According to transition-state theory on HSE06-D3(BJ)//r2SCAN+rVV10, the reaction [C5H7O2]* + MoO2Cl2 → Cl* + [C5H7O2]MoO2Cl* at a full inhibitor layer of acetylacetone (enol) (bound by Hacac + OH* → C5H7O2* + H2O; 0.7 per nm²) on methyl-terminated amorphous SiO2 with residual OH (2.8 Si-CH3 and 1.4 OH per nm²), a model of SiOCH (1.45 nm² cell, gas at 10 Pa) (remark: not checked against measurements; from a constrained structure, not a true saddle; one patch of a glass that a learned potential made; the product can fall back, so it assumes a further step that takes 1 s; the slab may have a lower form; with estimated vibrations) has a base-10 logarithm of the per-site net rate in s⁻¹ at 250 °C, assuming no competing reactions of -21.6, a base-10 logarithm of the per-site net rate in s⁻¹ at 400 °C, assuming no competing reactions of -19.8 and a base-10 logarithm of the per-site net rate in s⁻¹ at 550 °C, assuming no competing reactions of -18.6.
According to transition-state theory on ωB97M-V//r2SCAN+rVV10, the reaction O-H* + HfCp2Cl2 → O-Hf(C5H5)2Cl* + HCl (HfCp2Cl2 = dichlorobis(cyclopentadienyl)hafnium) on β-Si3N4(0001) with 6.0 OH/nm² and 6.0 NH/nm² (1.50 nm² cell, gas at 10 Pa) (remark: r2SCAN+rVV10 missed its lab check on sticking probabilities; the saddle may be that of another motion; the slab has a lower form) has a base-10 logarithm of the per-site net rate in s⁻¹ at 150 °C, assuming no competing reactions of 0.2, a base-10 logarithm of the per-site net rate in s⁻¹ at 250 °C, assuming no competing reactions of 0.0, a base-10 logarithm of the per-site net rate in s⁻¹ at 350 °C, assuming no competing reactions of -0.2 and a base-10 logarithm of the per-site net rate in s⁻¹ at 450 °C, assuming no competing reactions of -0.3.
At the transition-state theory on rev-vdW-DF2//r2SCAN+rVV10 level, the reaction Ta(NMe2)5 → C10H29N5Ta* + H* (by C-H scission, with the H going to the surface's N; Ta(NMe2)5 = pentakis(dimethylamido)tantalum) on bare (100) face of TiN (1.16 nm² cell, gas at 10 Pa) (remark: this method missed its lab check on sticking probabilities; crowded by its periodic images; the product can fall back, so it assumes a further step that takes 1 s; with estimated vibrations) shows a base-10 logarithm of the per-site net rate in s⁻¹ at 150 °C, assuming no competing reactions of -10.5, a base-10 logarithm of the per-site net rate in s⁻¹ at 250 °C, assuming no competing reactions of -12.0, a base-10 logarithm of the per-site net rate in s⁻¹ at 350 °C, assuming no competing reactions of -13.0 and a base-10 logarithm of the per-site net rate in s⁻¹ at 450 °C, assuming no competing reactions of -13.7.
According to transition-state theory on rev-vdW-DF2//r2SCAN+rVV10, the reaction [C2H3O2]* + Hf(MeCp)2Me2 → Me* + [C2H3O2]Hf(MeCp)2Me* (Hf(MeCp)2Me2 = dimethylbis(methylcyclopentadienyl)hafnium) at a full inhibitor layer of acetic acid (bound by AcOH + OH* → C2H3O2* + H2O; 6.7 per nm²) on amorphous HfO2 film surface with an areal OH density of 6.7/nm² (1.19 nm² cell, gas at 10 Pa) (remark: not checked against measurements; from a constrained structure, not a true saddle; one patch of a glass that a learned potential made; other bonds change too; the product can fall back, so it assumes a further step that takes 1 s; with estimated vibrations) has a base-10 logarithm of the per-site net rate in s⁻¹ at 150 °C, assuming no competing reactions of -28.5, a base-10 logarithm of the per-site net rate in s⁻¹ at 250 °C, assuming no competing reactions of -26.2 and a base-10 logarithm of the per-site net rate in s⁻¹ at 350 °C, assuming no competing reactions of -24.6.